DFT results

2H-aluminium nitride, Sb_Al defect, defects of charge +2, no scattering by free electrons or holes, mean over crystal directions / HSE06 (partly with r2SCAN force constants) + T-matrix and Boltzmann transport (remark: the same calculation in r2SCAN missed its lab check on dopants that give free carriers; the defect's scattering is probably a little low) / lattice thermal conductivity κL (300 K, 1e17 defects/cm³) 339 W/m·K / lattice thermal conductivity (LTC) with 1 × 10^18 defects/cm^3 at T = 300 K 325 W/m·K / lattice heat conductivity for 1 × 10¹⁹ defects per cubic centimeter at 300 K 259 W/m·K / κph (T = 300 K, N_def = 1 × 10²⁰ cm⁻³) 127 W/m·K / lattice thermal conductivity (LTC) with 1 × 10^21 defects/cm^3 at T = 300 K 37.8 W/m·K
gaseous PF4, name: phosphorus tetrafluoride / binary-encounter-Bethe (BEB) theory on Hartree-Fock orbitals with an ωB97M-V threshold (remark: not checked against measurements) / total electron-impact ionization cross section at 12 eV 0.0569 Å² / total electron-impact ionization cross section at 15 eV 0.181 Å² / total electron-impact ionization cross section at 20 eV 0.465 Å² / total electron-impact ionization cross section at 30 eV 2.15 Å² / total electron-impact ionization cross section at 50 eV 4.32 Å² / total electron-impact ionization cross section at 70 eV 5.35 Å²
monoclinic zirconium(IV) oxide in P2_1/c, Re_Zr defect, ground-state structure at each charge state q / DFT (r2SCAN) (remark: not checked against measurements) / relaxation volume in charge state 0 -0.3 Å3
wurtzite GaN with Zn on 16.7% of the cation sites and Zr on 16.7% of the cation sites, stress-free, one quasi-random Ga32Zn8Zr8N48 cell / DFT (r2SCAN) (remark: not checked against measurements) / cell length a 3.274 angstrom / c-axis lattice parameter 5.228 angstrom